r2SCAN meta-GGA run on orthorhombic MgPdTe (Pnma) finished: formation energy = -0.69 eV/atom
r2SCAN+U+rVV10 run on Cs2PbNiBr6 (Fm-3m) finished: formation energy = -1.35 eV/atom
r2SCAN+rVV10 run on orthorhombic SnGeSe2 (Pmn21) finished: formation energy = -0.34 eV/atom
r2SCAN meta-GGA run on monoclinic IrPdSb4 (P21/c) finished: formation energy = -0.34 eV/atom
r2SCAN meta-GGA run on SrLaMg2Rh (P4/mmm) finished: formation energy = -0.33 eV/atom
r2SCAN meta-GGA run on tetragonal Ti2MoPt (P4/mmm) finished: formation energy = -0.67 eV/atom
r2SCAN meta-GGA run on CsB9H14 (P-1) finished: formation energy = -0.19 eV/atom
r2SCAN+rVV10 run on tetragonal LaYO2I2 (P4mm) finished: formation energy = -3.05 eV/atom
r2SCAN meta-GGA run on orthorhombic RbY(SeO3)2 (Pnma) finished: formation energy = -1.94 eV/atom
r2SCAN meta-GGA run on VRuB3 (Cmcm) finished: formation energy = -0.55 eV/atom
r2SCAN meta-GGA run on tetragonal YMgRh4Al2 (P4/mmm) finished: formation energy = -0.90 eV/atom
r2SCAN+rVV10 run on BiInCl4 (C2/c) finished: formation energy = -1.11 eV/atom
r2SCAN meta-GGA run on tetragonal Ti2NiPdCu2Ga2 (P-4m2) finished: formation energy = -0.46 eV/atom
r2SCAN meta-GGA run on cubic Ba2ZnSn (Fm-3m) finished: formation energy = -0.53 eV/atom
r2SCAN+rVV10 run on triclinic C10H8N2OS2 (P-1) finished: formation energy = 0.00 eV/atom
r2SCAN meta-GGA run on triclinic Th9PaO20 (P-1) finished: formation energy = -4.15 eV/atom
r2SCAN+rVV10 run on K3TlI4 (I4/mmm) finished: formation energy = -1.45 eV/atom
r2SCAN meta-GGA run on MgGaSn2 (P4/mmm) finished: formation energy = 0.08 eV/atom
r2SCAN meta-GGA run on orthorhombic Ru6Al5Si (Cmmm) finished: formation energy = -0.74 eV/atom
r2SCAN meta-GGA run on orthorhombic Ca3Zn6Ge5 (Pmmn) finished: formation energy = -0.38 eV/atom
r2SCAN meta-GGA run on tetragonal CoIr2 (I4/mmm) finished: formation energy = 0.05 eV/atom
r2SCAN+rVV10 run on trigonal Rb3SrCd2Cl9 (P-3m1) finished: formation energy = -2.07 eV/atom
r2SCAN meta-GGA run on FeCo7Ni2 (P-1) finished: formation energy = 0.00 eV/atom
r2SCAN+rVV10 run on monoclinic Sr3GaSb (C2/m) finished: formation energy = -0.74 eV/atom
r2SCAN+U run on MnP3O9 (P-1) finished: formation energy = -2.29 eV/atom
r2SCAN meta-GGA run on ErAl3C3 (P63/mmc) finished: formation energy = -0.47 eV/atom
r2SCAN meta-GGA run on monoclinic Ba5Sn4 (C2/m) finished: formation energy = -0.80 eV/atom
r2SCAN+U run on β-Cu5O2(SeO3)2Cl2 finished: formation energy = -0.86 eV/atom
r2SCAN+rVV10 run on C16H13BrN4O4S (P-1) finished: formation energy = -0.07 eV/atom
r2SCAN meta-GGA run on Nb2NiAs (P21/m) finished: formation energy = -0.54 eV/atom
r2SCAN+rVV10 run on monoclinic SiH3I (P21/c) finished: formation energy = -0.12 eV/atom
r2SCAN+rVV10 run on monoclinic Rb2ThCl8 (C2/m) finished: formation energy = -2.04 eV/atom